With LAK on r2SCAN geometries, we obtain for an O atom (bonded to 1 In and 2 Ga at 1.86 to 2.07 Å) in amorphous In-Ga oxide (In:Ga = 1:1) (defect-free, quenched sample 1) (remark: such values missed their lab check; a learned potential made the glass) a quadrupole coupling C_Q of ¹⁷O of 5.31 MHz.
Calculations on an O atom (bonded to 1 In, 1 Ga and 1 Zn; 3.77 Å from the defect) at an O vacancy holding one H (charge -1; as H on metal; the missing O was bonded to 2 In and 1 Zn; nearest metals In at 1.9 Å, In at 2.0 Å, In at 2.6 Å, Ga at 3.2 Å and Ga at 3.3 Å) in amorphous InGaZnO4 (cooled at 270 K/ps) with HSE06 on r2SCAN geometries (remark: such values missed their lab check; a learned potential made the glass; metals trap two of the electrons, and in HSE06 such forms are almost never as stable as charge +1; includes a lasting rearrangement of the glass) yield a quadrupole coupling C_Q of ¹⁷O of 5.13 MHz.
Calculations on an O atom (bonded to 3 Ga at 1.89 to 2.00 Å) in amorphous oxide of Ga and Zn in the atomic ratio 5:1 (defect-free, quenched sample 1) with r²SCAN (remark: such values missed their lab check; a learned potential made the glass) yield a quadrupole coupling C_Q of ¹⁷O of 5.67 MHz and a field-gradient asymmetry η of 0.45.
With LAK on r2SCAN geometries, we obtain for an O atom (bonded to 4 In; 2.67 Å from the defect) at interstitial H (charge +1; as a hydroxyl; nearest metals In at 2.5 Å, In at 2.6 Å, In at 2.8 Å, In at 2.9 Å and In at 2.9 Å) in amorphous oxide of In and Ga in the atomic ratio 3:1 (remark: such values missed their lab check; a learned potential made the glass) a quadrupole coupling C_Q of ¹⁷O of 3.29 MHz.
Calculations on an O atom (bonded to 1 Ga and 3 Zn; 2.90 Å from the defect) at an O vacancy (charge 0; the missing O was bonded to 1 In and 3 Zn; nearest metals Zn at 1.5 Å, Zn at 1.7 Å, In at 1.9 Å, Zn at 2.5 Å and Zn at 3.6 Å) in a-InGaZnO (In:Ga:Zn = 1:1:4) with r²SCAN (remark: such values missed their lab check; a learned potential made the glass) yield a quadrupole coupling C_Q of ¹⁷O of -2.79 MHz and a field-gradient asymmetry η of 0.20.
With LAK on r2SCAN geometries, we obtain for an O atom (bonded to 2 In and 2 Zn at 1.97 to 2.31 Å) in a-InGaZnO (In:Ga:Zn = 4:2:3) (defect-free, quenched sample 4) (remark: such values missed their lab check; a learned potential made the glass) a quadrupole coupling C_Q of ¹⁷O of 2.59 MHz.
Calculations on an O atom (bonded to 2 In and 2 Zn; 2.68 Å from the defect) at an O vacancy holding two H (charge +2; as one H on metal and a hydroxyl; the missing O was bonded to 3 In; nearest metals In at 2.0 Å, In at 2.3 Å, In at 2.6 Å, In at 2.9 Å and In at 3.3 Å) in a-InGaZnO (In:Ga:Zn = 5:1:6) with HSE06 on r2SCAN geometries (remark: such values missed their lab check; a learned potential made the glass) yield a quadrupole coupling C_Q of ¹⁷O of -1.20 MHz.
Calculations on an O atom (bonded to 2 Ga and 1 Zn; 3.65 Å from the defect) at interstitial H (charge -1; as H on metal; nearest metals Zn at 1.6 Å, Ga at 1.8 Å, Zn at 2.8 Å, Zn at 2.9 Å and Ga at 2.9 Å) in a-InGaZnO (In:Ga:Zn = 1:3:2) with LAK on r2SCAN geometries (remark: such values missed their lab check; a learned potential made the glass; usually not the lowest form at this charge) yield a quadrupole coupling C_Q of ¹⁷O of 5.22 MHz.
With LAK on r2SCAN geometries, we obtain for an O atom (bonded to 1 In and 3 Zn at 1.93 to 2.11 Å) in a-InGaZnO (In:Ga:Zn = 2:1:3) (defect-free, quenched sample 2) (remark: such values missed their lab check; a learned potential made the glass) a quadrupole coupling C_Q of ¹⁷O of -2.83 MHz.
With r2SCAN with semicore states, we obtain for an O atom (bonded to 3 Ga at 1.85 to 1.93 Å) in amorphous oxide of Ga and Zn in the atomic ratio 2:1 (defect-free, quenched sample 2) (remark: such values missed their lab check; a learned potential made the glass) a quadrupole coupling C_Q of ¹⁷O of 6.32 MHz.
With r²SCAN, we obtain for an O atom (bonded to 1 In, 1 Ga and 1 Zn; 2.71 Å from the defect) at an O vacancy holding one H (charge -1; as H on metal; the missing O was bonded to 1 In, 1 Ga and 2 Zn; nearest metals Zn at 1.9 Å, Ga at 1.9 Å, Zn at 2.4 Å, In at 3.2 Å and Ga at 3.4 Å) in amorphous In-Ga-Zn oxide (In:Ga:Zn = 3:1:2) (remark: such values missed their lab check; a learned potential made the glass; it may ionize in a larger cell; metals trap two of the electrons, and in HSE06 such forms are almost never as stable as charge +1) a quadrupole coupling C_Q of ¹⁷O of 5.57 MHz and a field-gradient asymmetry η of 0.45.
Calculations on an O atom (bonded to 1 In and 2 Ga; 3.13 Å from the defect) at an O vacancy (charge 0; the missing O was bonded to 2 In and 1 Ga; nearest metals In at 1.8 Å, In at 2.3 Å, Ga at 2.6 Å, Ga at 3.0 Å and Ga at 3.3 Å) in amorphous In-Ga-Zn oxide (In:Ga:Zn = 3:2:1) with r²SCAN (remark: such values missed their lab check; a learned potential made the glass; it may ionize in a larger cell) yield a quadrupole coupling C_Q of ¹⁷O of 5.91 MHz and a field-gradient asymmetry η of 0.33.
With r²SCAN, we obtain for an O atom (bonded to 2 In and 2 Ga at 1.86 to 2.24 Å) in a-InGaZnO (In:Ga:Zn = 2:1:1) (defect-free, quenched sample 1) (remark: such values missed their lab check; a learned potential made the glass) a quadrupole coupling C_Q of ¹⁷O of 2.81 MHz and a field-gradient asymmetry η of 0.42.
Calculations on an O atom (bonded to 1 In and 2 Ga at 1.83 to 2.37 Å) in a-InGaZnO (In:Ga:Zn = 2:1:2) (defect-free, quenched sample 3) with HSE06 on r2SCAN geometries (remark: such values missed their lab check; a learned potential made the glass) yield a quadrupole coupling C_Q of ¹⁷O of 5.83 MHz.
Calculations on an O atom (bonded to 1 Ga and 3 Zn; to 1 Ga and 2 Zn without the defect; 2.58 Å from the defect) at an O vacancy (charge +2; the missing O was bonded to 1 In, 1 Ga and 2 Zn; nearest metals Zn at 1.8 Å, In at 2.3 Å, Zn at 2.5 Å, Zn at 3.0 Å and Ga at 3.1 Å) in a-InGaZnO (In:Ga:Zn = 1:1:2) with LAK on r2SCAN geometries (remark: such values missed their lab check; a learned potential made the glass; includes a lasting rearrangement of the glass; the sign means little, as η is near 1) yield a quadrupole coupling C_Q of ¹⁷O of 1.07 MHz.
With r2SCAN with semicore states, we obtain for an O atom (bonded to 2 In and 2 Zn at 1.99 to 2.20 Å) in amorphous oxide of In and Zn in the atomic ratio 1:3 (defect-free, quenched sample 1) (remark: such values missed their lab check; a learned potential made the glass) a quadrupole coupling C_Q of ¹⁷O of 2.20 MHz.